Calculated properties

rhombohedral Sc2HfN2 (space group R-3m) | PET-MAD-S 1.6 (machine-learned potential) | volume 14.0 Å³ per atom
tetragonal ScSbSe (space group P4/nmm), uniaxial strain ∥ [001]: +4.5% | DFT-HSE06 | volume 24.7 Å³ per atom